DFT results

Formula, Symmetry, System, Method, Result
Rb2HfSe3, Cmcm, -, HSE06, calculated band gap 2.29 eV
ScTiSb (scandium titanium antimonide), P4/nmm, "ion: Ti, by: vacancy, directions: 1", a learned potential (on structures that it relaxed and DFT didn't), "migration barrier for Ti by vacancies along the easiest path, by a learned potential 1.05 eV"
TlZrF5, P21/c, -, HSE06, calculated least direct gap 6.00 eV; calculated band gap with spin-orbit coupling 5.68 eV
La5Te4I, I4/m, -, r2SCAN+rVV10, shear modulus 20 GPa; Young's modulus 53 GPa
1T-rhodium ditelluride, -, -, r2SCAN+rVV10, exfoliation energy 44.1 meV/Å²; exfoliation energy without the dispersion term 25.78 meV/Å²
PbGa4O7 (lead gallium oxide), Pmn2_1, -, HSE06, calculated least direct gap 5.01 eV
La2O2Te, I4/mmm, -, HSE06, calculated least direct gap 3.05 eV; calculated band gap with spin-orbit coupling 2.58 eV
Ga2SiSe, I-42d, -, QSGW, calculated band gap 2.09 eV